Simulation summary

With DFT (r2SCAN), we obtain for TaNbCN [R-3m, No. 166] (+1.2% uniaxial strain along [0001]) an average volume per atom of 11 A^3/atom.

Calculations on AlGaN2 [P3m1, No. 156] with DFT (r2SCAN) yield a m_e* of 0.25 m_e.

With revM11, we obtain for SnTeS4 [P-1, No. 2] a computed energy gap of 6.0 eV.

With rVV10, we obtain for Sn3Ge3Cl16 [P1, No. 1] (+4.5% uniaxial strain along [100], other dimensions held) (remark: doubtful) a m_e* of 1.83 m_e.

With DFT-PBEsol, we obtain for BaCaMo2O8 [I-4, No. 82] an elastic stiffness coefficient c33 of 96.09 GPa, an elastic stiffness coefficient c44 of 25.20 GPa, a median photon energy of the optical transitions of 7.523 eV, a VRH Poisson's ratio of 0.326, an aggregate compressional wave velocity V_P of 4.760 km/s and a transverse wave speed c_T in a polycrystalline solid of 2.420 km/s.

With BEEF-vdW, we obtain for Hf3ZrP4 [P3m1, No. 156] a ΔE_f of -1.3 eV/atom.

Calculations on Ba3V2O7 [I4/mmm, No. 139] (spins alternating (110) planes) with DFT-PBEsol yield a N(E) within ~0.4 eV of E_F of 0.339 states/eV per atom and a highest spin magnetic moment among all atomic sites of 0.005 μB.

With DFT (r2SCAN), we obtain for Pd3Ni3GeSi5 [P4mm, No. 99] (-2.4% uniaxial strain along [110]) an average lateral strain of 0.538 %.

With AM05, we obtain for MnPt3 [P4/mmm, No. 123] a N(E) within ~0.4 eV of E_F of 0.899 states/eV per atom and a highest spin magnetic moment among all atomic sites of 3.314 μB. Experimentally, MnPt3 (Cu3Au type, Pm-3m) has an ordered moment of 3.6 μB (for Mn, 77 K, neutron diffraction and magnetization).

Calculations on CaCuAs [P6_3/mmc, No. 194] with DFT-PBEsol yield a computed energy gap of 0.0 eV.

With DFT (r2SCAN), we obtain for TaNb3As4 [Cm, No. 8] a ΔE_f of -0.8 eV/atom.

Calculations on TiCrP8 [C2, No. 5] with LAK yield a computed energy gap of 0.0 eV.